Computed values

monoclinic Ba₃Zn₂Sn₄ (C2/m) | r²SCAN | elastic tensor component C46: -3.8 GPa
Ba4Sr3Ca4 (C2/m) | r²SCAN | elastic tensor component C44: 7.5 GPa | elastic tensor component C55: 5.5 GPa | elastic tensor component C66: 10.2 GPa | elastic tensor component C15: -4.8 GPa | elastic tensor component C25: 4.6 GPa | elastic tensor component C35: -0.6 GPa
monoclinic Ba₃AgAl (P2₁/m) | r²SCAN | elastic tensor component C11: 26.4 GPa | elastic tensor component C12: 11.0 GPa | elastic tensor component C13: 14.1 GPa | elastic tensor component C22: 36.3 GPa | elastic tensor component C23: 11.4 GPa | elastic tensor component C33: 19.9 GPa
tetragonal ordered SrPd₂In₀.₅Ga₁.₅ (P-4m2) | r²SCAN | elastic tensor component C11: 114 GPa | elastic tensor component C12: 57.5 GPa | elastic tensor component C13: 77.5 GPa | elastic tensor component C33: 104 GPa | elastic tensor component C44: 28.2 GPa | elastic tensor component C66: 12.8 GPa
RhGe4 (P3121) | r²SCAN | elastic tensor component C11: 174 GPa | elastic tensor component C12: 81.1 GPa | elastic tensor component C13: 65.7 GPa | elastic tensor component C33: 208 GPa | elastic tensor component C44: 59.2 GPa | elastic tensor component C14: 10.5 GPa
Tl2Fe(SO4)2·6H2O (P21/c) | r²SCAN+U | elastic tensor component C46: 0.3 GPa
cubic Cu₂ZrGa (Fm-3m) | r²SCAN | elastic tensor component C11: 178 GPa | elastic tensor component C12: 124 GPa | elastic tensor component C44: 61.6 GPa
triclinic Bi₆MgO₄(PO₄)₄ (P-1) | r²SCAN | elastic tensor component C24: -4.4 GPa | elastic tensor component C25: -2.0 GPa | elastic tensor component C26: -5.9 GPa | elastic tensor component C34: 2.5 GPa | elastic tensor component C35: -0.7 GPa | elastic tensor component C36: 9.9 GPa
orthorhombic BaAgAs₂ (Cmcm) | r²SCAN+rVV10 | elastic tensor component C11: 85.2 GPa | elastic tensor component C12: 44.5 GPa | elastic tensor component C13: 45.4 GPa | elastic tensor component C22: 105 GPa | elastic tensor component C23: 40.0 GPa | elastic tensor component C33: 101 GPa
MgFe2NbO6 (P1) | r²SCAN+U | elastic tensor component C11: 307 GPa | elastic tensor component C12: 146 GPa | elastic tensor component C13: 109 GPa | elastic tensor component C22: 290 GPa | elastic tensor component C23: 100 GPa | elastic tensor component C33: 236 GPa
triclinic C₂₀H₄₀N₄P₂ (P-1) | r²SCAN+rVV10 | elastic tensor component C44: 5.4 GPa | elastic tensor component C55: 5.3 GPa | elastic tensor component C66: 4.9 GPa | elastic tensor component C14: 0.7 GPa | elastic tensor component C15: 0.2 GPa | elastic tensor component C16: 0.8 GPa
tetragonal ordered PdIn₀.₇₅Al₀.₂₅ (P4/mmm) | r²SCAN | elastic tensor component C11: 177 GPa | elastic tensor component C12: 121 GPa | elastic tensor component C13: 125 GPa | elastic tensor component C33: 165 GPa | elastic tensor component C44: 62.0 GPa | elastic tensor component C66: 56.5 GPa
orthorhombic CaPdZn (Pnma) | r²SCAN | elastic tensor component C11: 102 GPa | elastic tensor component C12: 42.4 GPa | elastic tensor component C13: 51.0 GPa | elastic tensor component C22: 108 GPa | elastic tensor component C23: 75.1 GPa | elastic tensor component C33: 103 GPa
tetragonal Au₅GaSn (P4/mmm) | r²SCAN (remark: elastically unstable) | elastic tensor component C11: 121 GPa | elastic tensor component C12: 92.6 GPa | elastic tensor component C13: 107 GPa | elastic tensor component C33: 102 GPa | elastic tensor component C44: 1.4 GPa | elastic tensor component C66: -2.4 GPa
monoclinic Sc₄GeTe₄ (C2/m) | r²SCAN+rVV10 | elastic tensor component C46: -4.7 GPa
monoclinic BaFeCr₂O₈ (C2/m) | r²SCAN+U | elastic tensor component C46: -5.4 GPa